First-principles data

Within transition-state theory on rev-vdW-DF2//r2SCAN+rVV10 (no better than guessing on published processes), the initial uptake of tricarbonyl(cycloheptatriene)molybdenum after the inhibitor aniline (100 Pa; a layer with a one-molecule gap in each cell wherever it stays) on bare Mo(110) versus amorphous SiO2 with 4.1 OH per nm² (precursor at 10 Pa) (remark: this method missed its lab check on sticking probabilities; first steps on ideal surfaces, not a film's selectivity; one patch of a glass that a learned potential made; the limits are for a further step that takes 1 s or no time; the slab has a lower form; this approach missed its lab check on selectivity; uptake on Mo(110) may be too high; uptake on SiO2 may be too low) is found to have a lower limit of the common logarithm of the Mo(110)-to-SiO2 uptake-rate ratio at 150 °C of 5.8, a lower limit of the common logarithm of the Mo(110)-to-SiO2 uptake-rate ratio at 250 °C of 5.8, a lower limit of the common logarithm of the Mo(110)-to-SiO2 uptake-rate ratio at 350 °C of 5.7, a maximum log10 ratio of uptake rates, Mo(110) over SiO2, at 150 °C (upper bound) of 7.6, a maximum log10 ratio of uptake rates, Mo(110) over SiO2, at 250 °C (upper bound) of 9.6 and a maximum log10 ratio of uptake rates, Mo(110) over SiO2, at 350 °C (upper bound) of 11.0.